Simulation summary

## NiMo₃ in P2/m
EAM (force field) results
minimum optical phonon frequency ω_min at the Γ point (imaginary modes negative): 123.4 cm⁻¹

## In2SeS, sheet, +4% uniaxial strain in its plane, at right angles to a shortest lattice vector, other dimensions held
DFT-PBEsol results
minimum optical phonon frequency ω_min at the Γ point (imaginary modes negative): 38.29 cm⁻¹

## InAlC in F4̄3m
DFT-PBEsol results
minimum optical phonon frequency ω_min at the Γ point (imaginary modes negative): -86.59 cm⁻¹

## Ba2TiSnO6 in Pmm2, +2% biaxial strain in the (001) plane, other dimensions held
DFT-PBE results
minimum optical phonon frequency ω_min at the Γ point (imaginary modes negative): -284.9 cm⁻¹
mean high-frequency relative permittivity: 5.300
directionally averaged long-wavelength refractive index: 2.302

## CuAu-ordered Ga₀.₅Al₀.₅As, -2% equibiaxial strain in (001)
DFT-PBEsol results
minimum optical phonon frequency ω_min at the Γ point (imaginary modes negative): 77.90 cm⁻¹

## CdZn₂Te₃ in P6₃mc
Stillinger-Weber (force field) results
minimum optical phonon frequency ω_min at the Γ point (imaginary modes negative): 24.49 cm⁻¹

## CO₂ in P6₂22
DFT-PBE results
minimum optical phonon frequency ω_min at the Γ point (imaginary modes negative): -234.1 cm⁻¹

## AlW in Cmmm
MACE-MPA-0 (machine-learned potential) results
minimum optical phonon frequency ω_min at the Γ point (imaginary modes negative): 80.55 cm⁻¹

## KTaO3 in Pm-3m, -1% biaxial strain in the (001) plane
DFT-r2SCAN results
minimum optical phonon frequency ω_min at the Γ point (imaginary modes negative): -89.41 cm⁻¹

## HfVO₄ in P4̄m2
DFT-PBE results
minimum optical phonon frequency ω_min at the Γ point (imaginary modes negative): -155.9 cm⁻¹

## half-Heusler HfPtGe
DFT-PBEsol results
minimum optical phonon frequency ω_min at the Γ point (imaginary modes negative): 173.8 cm⁻¹

## ordered Sn₀.₂₅Ge₀.₃₇₅Si₀.₃₇₅ in Cm
PET-OMat-S (machine-learned potential) results
minimum optical phonon frequency ω_min at the Γ point (imaginary modes negative): 44.05 cm⁻¹

## ordered TlCl₀.₅Br₀.₅ in R3̄m
WC results
minimum optical phonon frequency ω_min at the Γ point (imaginary modes negative): 39.77 cm⁻¹

## CaHfCd₂Sn₄ in P4/mmm
PET-OMAD-S (machine-learned potential) results
minimum optical phonon frequency ω_min at the Γ point (imaginary modes negative): 66.35 cm⁻¹

## ordered Ge₀.₃₇₅Si₀.₆₂₅ in Amm2, +4.5% equibiaxial strain in (001)
Tersoff (force field) results
minimum optical phonon frequency ω_min at the Γ point (imaginary modes negative): 121.1 cm⁻¹

## YZrCl₂, 2D sheet
DFT-r2SCAN results
minimum optical phonon frequency ω_min at the Γ point (imaginary modes negative): 77.80 cm⁻¹

## Fe₂CoNi in P4/mmm
PET-OMat-S (machine-learned potential) results
minimum optical phonon frequency ω_min at the Γ point (imaginary modes negative): 181.9 cm⁻¹

## ordered Sc₀.₂₅Ga₀.₇₅N in Pm3̄m, (110)-plane biaxial strain: +1.5%, cell clamped out of plane
DFT-PBEsol results
minimum optical phonon frequency ω_min at the Γ point (imaginary modes negative): 67.82 cm⁻¹

## ScSr₂NbO₆ in P4/mmm
DFT-PBEsol results
minimum optical phonon frequency ω_min at the Γ point (imaginary modes negative): -150.6 cm⁻¹

## Ba2SrTi3O9 in Cmmm
rigid-ion Morse (force field) results
minimum optical phonon frequency ω_min at the Γ point (imaginary modes negative): 91.29 cm⁻¹

## CsCl-type RuSi in Pm3̄m, -1.5% equibiaxial strain in (110)
DFT-r2SCAN results
minimum optical phonon frequency ω_min at the Γ point (imaginary modes negative): 211.3 cm⁻¹

## ordered Ge₀.₅Si₀.₅O₂ in C222₁, +1% equibiaxial strain in (010)
MACE-MPA-0 (machine-learned potential) results
minimum optical phonon frequency ω_min at the Γ point (imaginary modes negative): 42.69 cm⁻¹

## rhombohedral GaLaO3 in R-3c, +2.4% biaxial strain in the (0001) plane, other dimensions held
DFT-r2SCAN results
minimum optical phonon frequency ω_min at the Γ point (imaginary modes negative): 55.93 cm⁻¹

## ordered Hf₀.₅Zr₀.₅O₂ in P4̄2₁m
DFT-PBEsol results
minimum optical phonon frequency ω_min at the Γ point (imaginary modes negative): 91.82 cm⁻¹
mean high-frequency relative permittivity: 4.939
directionally averaged long-wavelength refractive index: 2.222
optical birefringence (extraordinary minus ordinary): 0.136